{"formula": "reaction Mo((CH3)3CN)2(N(CH3)2)2* → Mo(CH3C(CH2)(CH3)N)((CH3)3CN)(N(CH3)2)2* + H* on Si-terminated tetragonal MoSi2(112) precovered with 4.8 CH3 per nm²", "case": "1.65 nm² of surface per periodic cell", "xc": "harmonic transition-state theory on RPBE//rev-vdW-DF2", "remark": "the surface itself rearranges; the layer rearranges into a higher form than its reference, and a lower one may exist; may be too fast, as any rise to the separated fragments isn't counted", "log10(sr) at 300 °C, with sr the reactive sticking coefficient without blocking by the layer": -72.2}
{"formula": "amorphous SiO2 with 4.1 Si-CH3 per nm²", "case": "one impact of a neutral 25 eV Ar atom, incident along the normal, aimed at a point 0.1 Å from the middle of the widest gap between the top atoms, on a line that passes 1.83 Å from O 1.7 Å below the top and 1.53 Å from O 2.5 Å below the top, slab at 0 K", "xc": "RPBE molecular dynamics", "remark": "not checked against measurements; one trajectory, not a mean; a learned potential made the glass", "exit energy of the reflected Ar [eV]": 1.95, "retained energy fraction of reflected Ar [%]": 7.8}
{"formula": "V_O near the orthorhombic HfO2(100)/amorphous Al2O3 interface", "case": "site 4.6 Å deep in the orthorhombic HfO2 layer from interface 2, bound to 3 Hf atoms", "xc": "DFT-HSE06", "remark": "one site in one model; this method missed its lab check; includes rebonding", "ΔQ = (Σ mi ΔR_i²)^½ between charge states 0 and -2 [amu^½ Å]": 8.3}
{"formula": "bare (100) face of Cu", "case": "one impact of a neutral 25 eV Ar atom, at normal incidence, aiming point 0.1 Å from the highest Cu atom, line of incidence 0.10 Å from surface Cu and 1.69 Å from Cu at a depth of 1.8 Å, substrate at 0 K, depths relative to the highest substrate atom, positive into the substrate", "xc": "r2SCAN molecular dynamics", "remark": "one trajectory, not a mean", "instantaneous separation r between the projectile and its nearest neighbour at 45.6 fs [Å]": 2.82, "instantaneous separation r between the projectile and its nearest neighbour at 63.2 fs [Å]": 3.15, "instantaneous separation r between the projectile and its nearest neighbour at 79.6 fs [Å]": 3.55, "instantaneous separation r between the projectile and its nearest neighbour at 95.6 fs [Å]": 4.00}
{"formula": "gas-phase dissociative ionization e⁻ + Mg(EtCp)(NH2) → Mg(EtCp) + NH2⁺ + 2 e⁻", "xc": "ωB97M-V//ωB97X-D3(BJ)", "remark": "not checked against measurements", "thermochemical threshold Eth(0 K) [eV]": 14.79}
{"formula": "wurtzite GaN with In on 16.7% of the cation sites", "case": "(0001) film at 0% biaxial strain, one quasi-random Ga40In8N48 cell, uniform polarization reversal through the layered hexagonal structure", "xc": "r2SCAN+rVV10", "cell volume per cation at the saddle point [Å³]": 23.48, "c/a ratio at the saddle point": 1.600, "computed band gap (at the transition state) [eV]": 1.98}
{"formula": "Al(C2H5)(acac)* → Al(C2H5)* + acac* on the Al-terminated Ni2Al3(10-11) surface", "case": "acac: acetylacetonate", "xc": "RPBE//rev-vdW-DF2", "activation barrier relative to the adsorbed reactant [eV]": 1.16}
{"formula": "gaseous BiF2", "case": "name: bismuth difluoride", "xc": "G0W0@ωB97X-D3(BJ)//ωB97X-D3(BJ)", "remark": "not checked against measurements", "BE of occupied level 1 (levels counted from the highest, degeneracies grouped) [eV]": 8.7, "BE of occupied level 2 (levels counted from the highest, degeneracies grouped) [eV]": 12.9, "BE of occupied level 3 (levels counted from the highest, degeneracies grouped) [eV]": 13.3, "BE of occupied level 4 (levels counted from the highest, degeneracies grouped) [eV]": 13.7, "BE of occupied level 5 (levels counted from the highest, degeneracies grouped) [eV]": 14.1, "BE of occupied level 6 (levels counted from the highest, degeneracies grouped) [eV]": 14.1}
{"formula": "SiO2 on Si0.5Ge0.5(001) strained to Si", "case": "Si dangling bond (backed by two Si and one Ge, a centre of the Pb family) near the interface, 0.9 Å into the Si0.5Ge0.5 from interface 1, total charge 0, reaction: Si-H + H2O → Si-OH + H2", "xc": "r2SCAN+rVV10 + transition-state theory with a kT/h prefactor", "remark": "one path at one site in one model; not checked against measurements", "common logarithm of the zero-point-corrected back-reaction rate in s⁻¹ at 125 °C": -10.0, "common logarithm of the zero-point-corrected back-reaction rate in s⁻¹ at 400 °C": -0.4}
{"formula": "reaction Rh(C2H4)2(acac)* → Rh(C2H4)2* + acac* on Rh(111) precovered with 10.2 H per nm²", "case": "1.57 nm² cell, acac: acetylacetonate", "xc": "rev-vdW-DF2", "remark": "this method missed its lab check on clean surfaces' barriers", "activation barrier relative to the adsorbed reactant [eV]": 0.50, "TS energy shift, covered minus clean surface, gas-referenced [eV]": 0.40}
{"formula": "a Si dangling bond (backed by two Si and one O) near the interface of Al2O3/SiO2 on Si(001)", "case": "0.5 Å into the Si from interface 1, the upper (001) face of Si against SiO2, total charge 0, reaction: Si• + H2 → Si-H + H", "xc": "HISS", "remark": "one path at one site in one model; the same calculation in HSE06 missed its lab check", "reaction energy referenced to isolated reactants, with the products fully separated [eV]": 0.82}
{"formula": "the aqueous equilibrium [Ti(C5H7O2)(OH)3(H2O)] + C5H8O2 ⇌ [TiO(C5H7O2)2(H2O)] + 2 H2O", "case": "ligand, in any protonation state: acetylacetonate", "xc": "r2SCAN-D4/SMD//B3LYP-D4 with 12 explicit outer waters", "remark": "not checked against measurements, and ωB97M-V/SMD's mean absolute error on binding constants is 2.5 log units", "log K at 25 °C": 5.0}
{"formula": "tungsten semicarbide (W2C)", "sg": "#162", "case": "rhodium diffusion via vacancies, W-site substitutional–vacancy pair, vacancy also on the W site", "xc": "DFT-r2SCAN", "Bader atomic charge of rhodium in the transition-state configuration [e]": -0.25, "Rh magnetic moment at the saddle point [μ_B]": 0, "saddle-point relaxation volume [Å³]": -4.0, "shortest Rh-C interatomic distance at the saddle point [Å]": 2.13, "shortest Rh-W interatomic distance at the saddle point [Å]": 2.66}
{"formula": "gaseous B(OMe)3", "case": "name: trimethoxyborane", "xc": "G0W0@ωB97X-D3(BJ)//ωB97X-D3(BJ)", "BE of occupied level 7 (levels counted from the highest, degeneracies grouped) [eV]": 15.5, "BE of occupied level 8 (levels counted from the highest, degeneracies grouped) [eV]": 16.3, "BE of occupied level 9 (levels counted from the highest, degeneracies grouped) [eV]": 17.2, "BE of occupied level 10 (levels counted from the highest, degeneracies grouped) [eV]": 18.0}
{"formula": "bare, unpassivated (110) RuAl", "case": "C atom (in C14H17Ru; bonded to H, 2 C and Ru; one of 4 alike) of reacted Ru(EtCp)2 (split into C14H17Ru (on Al and Ru) and H (on Ru)), θ = 1.00 nm⁻²", "xc": "RPBE ΔSCF on r2SCAN+rVV10 geometries", "remark": "not checked against measurements; other products may be lower", "core-level C 1s binding-energy shift (relative to C bonded to H, 2 C and Ru in gaseous Ru(EtCp)2, a weighted mean over 8 such atoms, after adding the adsorbate-free surface's work function) [eV]": -1.04}
{"formula": "indium(III) phosphide (InP)", "sg": "#216", "case": "Ti_In at the P core of the 30° Shockley partial dislocation, Burgers vector 1/6⟨112⟩, line along ⟨110⟩, glide plane (111), core structure: glide set, with its core atoms paired along the line, one defect per 16.7 Å of line", "xc": "DFT-r2SCAN", "shortest interatomic distance from Ti in the bulk crystal (charge state 0) [Å]": 2.46, "Löwdin atomic charge on Ti in the bulk (q = 0) [e]": 0.94, "m_Hirshfeld(Ti) in the bulk, q = 0 [μ_B]": 0.85, "relaxation volume in the bulk, charge state 0 [Å³]": -6.0}
{"formula": "Hf2Si2O5N2 in the amorphous state", "case": "reaction Hf-O + H2 → Hf-H + H-O of one molecule with one Hf-O bond, Hf–O bond length 2.21 Å (one bond, chosen for a low-energy TS), attacked Hf 6-fold coordinated by O, leaving O 3-fold coordinated by Hf, bond angles 99° and 137° relative to the reacting bond, structure without the molecule, before it comes", "xc": "r2SCAN+rVV10", "remark": "a learned potential made the glass", "net atomic charge on the attacked Hf (Bader) [e]": 2.64, "net Bader charge on the departing O [e]": -1.29}
{"formula": "WO3(C3H4O3)²⁻ (aq)", "case": "distorted trigonal bipyramidal, singlet, ligand bound by 1 alcohol O and 1 carboxyl O; ligand, in any protonation state: L-lactate", "xc": "B3LYP-D4/C-PCM with no outer waters", "zero-point energy (ZPE) [kJ mol⁻¹]": 212.4, "CN of W": 5}
{"formula": "amorphous In-Ga-O with In:Ga = 1:5", "case": "H atom (neighbours In at 1.80 Å (which has 4 O), In at 2.33 Å (5 O); nearest O at 2.49 and 2.53 Å) at an O vacancy holding one H (charge 0; as H on metal; the missing O was bonded to 1 In and 2 Ga; nearest metals Ga at 1.7 Å, In at 1.9 Å, Ga at 2.3 Å, Ga at 3.3 Å and In at 3.4 Å)", "xc": "DFT-r2SCAN", "remark": "not checked against measurements; a learned potential made the glass; this form is never the stable one in HSE06", "isotropic ¹H HFCC [MHz]": 285, "principal ¹H hyperfine coupling constant of least magnitude [MHz]": 282, "A_mid(¹H) (hyperfine principal value of intermediate magnitude) [MHz]": 283, "¹H HFCC (largest-magnitude principal component) [MHz]": 289}
{"formula": "fluorinated rutile SnO2(110) slab with 9.3 surface F per nm²", "case": "ligand transfer F* + Hacac → acac* + HF, which hands acac to a top Sn atom (originally bonded to 5 O and 1 F), simulation cell with a 1.29 nm² cross-section parallel to the surface", "xc": "r2SCAN+rVV10", "remark": "its electronic state is in doubt; sensitive to the slab's thickness", "ΔZPE_ads (before reaction) [eV]": -0.03}
{"formula": "reaction Ir(EtCp)(CO)2* → Ir(cyclo[C(CHCH3)CHCHCHCH])(CO)2* + H* on Ir(111) precovered with 5.6 CO per nm²", "case": "1.61 nm² of surface per periodic cell", "xc": "RPBE//rev-vdW-DF2", "remark": "any barrier to entering the layer is left out", "transition-state energy referenced to the vapour-phase reactant [eV]": 1.76}
{"formula": "amorphous SiOₓ with x = 1.5 (modelled as Si44O66)", "case": "reaction Si-O + HCl → Si-Cl + H-O of one molecule with one Si-O bond, at one 1.63 Å bond picked as typical, with the attacked Si bonded to 3 O and 1 Si, and the leaving O to 2 Si at an angle of 146° to the bond, at the transition state", "xc": "r2SCAN+rVV10", "remark": "the glass is a bond-switching model; the attacked bond doesn't fully break", "net atomic charge on the attacked Si (Bader) [e]": 2.62, "net Bader charge on the departing O [e]": -1.52, "atoms-in-molecules (AIM) net charge of the molecule's chlorine [e]": -0.75, "Bader charge of the transferred hydrogen [e]": 0.67}
{"formula": "reaction ScCp2Cl* → ScCpCl* + (Cp)* on Sc/Si-terminated ScSi(010) (axes c < a < b)", "xc": "r2SCAN+rVV10//rev-vdW-DF2", "remark": "the same calculation in rev-vdW-DF2 missed its lab check; DFT didn't follow the whole path", "activation barrier relative to the adsorbed reactant [eV]": 0.37, "transition-state energy referenced to the vapour-phase reactant [eV]": -2.18}
{"formula": "hafnium dioxide (HfO2)", "sg": "#29", "case": "(C(O)–C(O)) defect complex, charge +1, at a 4-fold site of O, C1 symmetry, local vibrational mode: the only one, mainly a stretch of C-C", "xc": "DFT-r2SCAN", "remark": "its lab check passed, but had no case like this", "harmonic vibrational wavenumber [cm-1]": 1582, "wavenumber ν̃ in the harmonic approximation with both defect C atoms labelled with C-13 instead of C-12 [cm-1]": 1520}
{"formula": "cubic scandium(III) oxide", "sg": "#206", "case": "Be(Sc) defect, 24d Wyckoff site with 6 oxygen neighbors, average site–O distance 2.12 Å", "xc": "G0W0 from r2SCAN + r2SCAN relaxation energies", "remark": "a charge may not be stable; the host's gap may be too narrow; the carriers probably lie mostly on the host's atoms; not converged with the cell's size; not checked against measurements", "(+3/+2) level relative to the valence band maximum [eV]": 1.04, "(+2/+1) level relative to the valence band maximum [eV]": 0.48}
{"formula": "Ti–O bond cleavage by HF in the titanium silicate cluster model Ti(OH)3-OSi(OH)3 in aqueous solution", "case": "3 additional explicit waters, etchant concentration 1 mol/L, via initial coordination of the entering group to the metal", "xc": "ωB97M-V/C-PCM//B3LYP-D4", "remark": "this method missed its lab check; includes the metal's uptake of water; the metal may hold too few waters; forms with a further bridge, which can be much lower, were left out", "ΔG(separated reactants → product complex) at 25 °C [kJ mol⁻¹]": -12.2}
{"formula": "ZnO(10-10) (wurtzite, clean surface)", "case": "surface Zn atom (bonded to 3 O, and to F of the adsorbate; 1.0 Å below the adsorbate-free surface's top heavy atom; Zn-O 1.86 to 1.96 Å, Zn-adsorbate F 2.01 Å; one of 3 alike) beside the adsorbed product of the step WF5* → WF4* + F* (earlier: WF6 dissociates at its bond to F), θ = 0.75 nm⁻²", "xc": "HSE06 ΔSCF on r2SCAN+rVV10 geometries", "remark": "its lab check passed, but had no case like this; its calibration, in a metal, may not carry over; the product may have lower forms", "Zn 2p3/2 BE (vs. E_vac of the adsorbate-free surface, one-point calibration to experiment) [eV]": 1026.35}
{"formula": "atomic H adsorbed on Si-terminated CoSi2(111) precovered with 0.7 iPr-dad per nm²", "case": "1.49 nm² cell, iPr-dad: 1,4-diisopropyl-1,4-diazabutadiene", "xc": "optB88-vdW//rev-vdW-DF2", "remark": "the same calculation in rev-vdW-DF2 missed its lab check on clean surfaces; the clean surface's cell may differ in width", "coverage-induced change in adsorption energy from the clean surface (positive if weaker) [eV]": 0.03}
{"formula": "Ga2O3 in the amorphous state", "case": "O atom (bonded to 3 Ga; 3.12 Å from the defect) at interstitial H (charge -1; as a hydroxyl; nearest metals Ga at 2.5 Å, Ga at 2.5 Å, Ga at 2.7 Å, Ga at 2.9 Å and Ga at 3.1 Å)", "xc": "DFT-r2SCAN", "remark": "such values missed their lab check; a learned potential made the glass; metals trap two of the electrons", "¹⁷O quadrupole coupling constant (C_Q) [MHz]": 5.93, "quadrupolar asymmetry": 0.39}
{"formula": "amorphous In-Ga-O with In:Ga = 3:1", "case": "Ga atom (bonded to 5 O; 3.72 Å from the defect) at an O vacancy (charge +2; the missing O was bonded to 3 In and 1 Ga; nearest metals In at 2.0 Å, In at 2.0 Å, Ga at 2.2 Å, In at 2.6 Å and Ga at 3.7 Å)", "xc": "DFT-r2SCAN", "remark": "such values missed their lab check; a learned potential made the glass", "⁷¹Ga quadrupole coupling C_Q (eQV_zz/h) [MHz]": 5.3, "quadrupolar asymmetry": 0.23}
{"formula": "wet-chemical oxidation of the germanium–tin bond in Ge(OH)3–SnH3 (GeSn cluster model) by aqueous peracetic acid", "case": "3 additional explicit water molecules, 1 M etchant, stepwise oxidation", "xc": "r2SCAN-D4/SMD//B3LYP-D4", "remark": "this method missed its lab check; a structure keeps a stray imaginary mode", "Gibbs free energy of the first transition state (Ge-O bond formation) relative to the separated reactants at 25 °C [kJ mol⁻¹]": 69.1}
{"formula": "pristine (110) surface of rutile TiO2", "case": "ordered monolayer of the phosphonic acid C12H24F3O3P (R-PO(OH)2 → RPO3H* + H*, R = 12,12,12-trifluorododecyl, H* on a surface anion)", "xc": "r2SCAN+rVV10 on rev-vdW-DF2 geometries", "remark": "not checked against measurements; sensitive to the slab's thickness; a small difference, which magnifies errors; at one density or more, not every molecule is bonded to the surface; at one density or more, protons moved, so the layer isn't quite the equation's product", "reaction energy per additional molecule as coverage goes from 3.49 to 3.92 nm⁻² (negative if favourable) [eV]": -1.0}